Relaxed structures from a DFT study of Si on C's site next to a vacancy of C in C (Fd-3m)

They can include metastable forms, forms that only their symmetry keeps from distorting, and reference structures, such as a clean host or a free molecule. Many lattices were held, and may come from another functional. Learned potentials proposed many of the starting structures, and made any amorphous part.

A supercell with the defect (214 C and 1 Si atoms, net moment 2 μB), relaxed in HSE06:
215
Lattice="0 0 10.6793 0 -10.6793 0 10.6793 0 0" pbc="T T T"
C 4.019 -6.688 0.334
C 0.443 -10.242 0.446
C 4.004 -10.232 0.442
C 7.564 -10.234 0.443
C 2.219 -8.461 0.439
C 9.332 -8.467 0.444
C 5.778 -8.448 0.433
C 0.418 -6.715 0.443
C 7.563 -6.674 0.442
C 5.791 -4.889 0.439
C 4.045 -3.088 0.443
C 7.572 -3.113 0.446
C 5.797 -1.322 0.444
C 9.351 -1.342 0.449
C 9.349 -4.901 0.451
C 0.476 -3.146 0.47
C 2.231 -1.339 0.451
Si 2.671 -5.34 0.891
C 10.221 -9.357 1.335
C 3.109 -9.34 1.328
C 6.668 -9.337 1.33
C 1.295 -7.591 1.337
C 8.447 -7.566 1.333
C 4.864 -7.534 1.309
C 6.67 -5.778 1.328
C 10.228 -5.791 1.341
C 4.921 -3.965 1.337
C 8.456 -4.005 1.338
C 3.121 -2.218 1.34
C 6.687 -2.212 1.335
C 10.241 -2.232 1.346
C 1.335 -0.447 1.338
C 4.897 -0.437 1.333
C 8.455 -0.445 1.337
C 1.321 -3.991 1.445
C 2.222 -10.232 2.224
C 5.779 -10.224 2.221
C 9.337 -10.238 2.227
C 0.422 -8.476 2.229
C 3.986 -8.432 2.206
C 7.554 -8.449 2.221
C 2.115 -6.689 2.238
C 5.762 -6.656 2.206
C 9.336 -6.678 2.228
C 7.563 -4.892 2.224
C 4.019 -4.784 2.238
C 5.806 -3.091 2.229
C 9.342 -3.115 2.233
C 0.445 -1.333 2.233
C 4.008 -1.327 2.227
C 7.568 -1.327 2.227
C 0.419 -4.893 2.264
C 2.223 -3.088 2.264
C 1.327 -9.347 3.115
C 4.884 -9.328 3.104
C 8.446 -9.342 3.114
C 6.658 -7.554 3.104
C 10.222 -7.569 3.119
C 3.089 -7.534 3.083
C 1.295 -5.787 3.141
C 4.864 -5.759 3.083
C 8.447 -5.783 3.116
C 3.117 -3.965 3.141
C 6.677 -3.996 3.115
C 10.213 -4.001 3.137
C 1.331 -2.204 3.138
C 4.899 -2.213 3.119
C 8.453 -2.22 3.119
C 3.114 -0.437 3.116
C 6.672 -0.436 3.113
C 10.23 -0.444 3.119
C 0.441 -10.236 4.009
C 4.001 -10.223 3.999
C 7.56 -10.23 4.004
C 9.334 -8.456 4.006
C 2.213 -8.448 3.998
C 5.775 -8.445 3.995
C 0.422 -6.679 4.026
C 3.986 -6.656 3.982
C 7.554 -6.671 3.999
C 2.219 -4.889 4.011
C 5.778 -4.883 3.998
C 9.332 -4.894 4.017
C 0.44 -3.11 4.016
C 4.009 -3.092 4.026
C 7.566 -3.111 4.009
C 2.224 -1.323 4.017
C 5.786 -1.325 4.006
C 9.344 -1.334 4.01
C 3.11 -9.337 4.887
C 6.669 -9.339 4.889
C 10.229 -9.345 4.895
C 1.327 -7.565 4.897
C 4.884 -7.554 4.878
C 8.446 -7.563 4.892
C 3.109 -5.779 4.89
C 6.667 -5.78 4.887
C 10.221 -5.785 4.907
C 1.332 -4.002 4.902
C 4.895 -3.996 4.897
C 8.451 -4.003 4.902
C 3.115 -2.212 4.907
C 6.675 -2.22 4.895
C 10.233 -2.223 4.904
C 1.333 -0.442 4.902
C 4.894 -0.436 4.892
C 8.452 -0.443 4.896
C 2.223 -10.234 5.784
C 5.784 -10.23 5.78
C 9.343 -10.237 5.786
C 0.441 -8.459 5.786
C 7.56 -8.454 5.78
C 4.001 -8.449 5.774
C 2.222 -6.674 5.782
C 5.779 -6.671 5.774
C 9.337 -6.677 5.788
C 0.443 -4.896 5.792
C 4.004 -4.892 5.782
C 7.564 -4.893 5.784
C 2.226 -3.113 5.792
C 5.789 -3.11 5.786
C 9.347 -3.116 5.793
C 0.446 -1.338 5.793
C 4.007 -1.327 5.788
C 7.567 -1.334 5.787
C 1.333 -9.352 6.671
C 4.894 -9.342 6.666
C 8.452 -9.346 6.672
C 3.114 -7.566 6.667
C 6.672 -7.563 6.666
C 10.23 -7.569 6.673
C 1.335 -5.788 6.676
C 4.896 -5.783 6.667
C 8.455 -5.787 6.675
C 3.118 -4.005 6.676
C 6.682 -4.003 6.671
C 10.24 -4.008 6.685
C 1.338 -2.23 6.685
C 4.899 -2.22 6.673
C 8.459 -2.226 6.678
C 3.117 -0.445 6.675
C 6.676 -0.443 6.672
C 10.235 -0.449 6.679
C 0.446 -10.243 7.567
C 4.007 -10.238 7.556
C 7.567 -10.236 7.563
C 2.224 -8.467 7.552
C 5.786 -8.456 7.554
C 9.344 -8.46 7.563
C 0.445 -6.683 7.562
C 4.008 -6.677 7.556
C 7.568 -6.677 7.556
C 2.231 -4.901 7.569
C 5.798 -4.894 7.552
C 9.351 -4.899 7.571
C 0.455 -3.125 7.581
C 4.013 -3.115 7.562
C 7.573 -3.116 7.567
C 2.229 -1.342 7.571
C 5.79 -1.334 7.563
C 9.35 -1.341 7.57
C 3.115 -9.357 8.441
C 6.675 -9.345 8.449
C 1.331 -7.588 8.433
C 4.899 -7.569 8.442
C 8.453 -7.569 8.449
C 3.121 -5.79 8.448
C 6.687 -5.785 8.441
C 4.918 -4 8.433
C 4.899 -0.443 8.449
C 10.233 -9.354 8.453
C 10.241 -5.796 8.461
C 1.354 -4.024 8.477
C 8.465 -4.008 8.46
C 3.126 -2.232 8.461
C 6.685 -2.223 8.452
C 10.244 -2.235 8.464
C 1.338 -0.456 8.46
C 8.459 -0.449 8.455
C 2.226 -10.242 9.342
C 5.789 -10.236 9.34
C 9.347 -10.243 9.345
C 0.44 -8.467 9.34
C 4.009 -8.476 9.321
C 7.566 -8.459 9.34
C 2.223 -6.714 9.318
C 5.806 -6.679 9.321
C 9.342 -6.683 9.344
C 4.045 -4.893 9.318
C 7.572 -4.896 9.342
C 5.797 -3.11 9.339
C 4.013 -1.332 9.344
C 7.573 -1.337 9.345
C 0.476 -4.92 9.375
C 2.25 -3.146 9.375
C 9.361 -3.125 9.355
C 0.455 -1.352 9.355
C 1.332 -9.353 10.231
C 8.451 -9.352 10.232
C 4.895 -9.347 10.226
C 3.117 -7.591 10.194
C 6.677 -7.565 10.226
C 10.213 -7.588 10.23
C 1.321 -5.895 10.221
C 4.921 -5.786 10.194
C 8.456 -5.788 10.234
C 3.225 -3.991 10.221
C 6.683 -4.002 10.231
C 4.918 -2.203 10.23
C 8.465 -2.23 10.238
C 10.24 -0.456 10.238
C 3.118 -0.447 10.234
C 6.682 -0.442 10.232
C 10.257 -4.024 10.253
C 1.354 -2.247 10.253
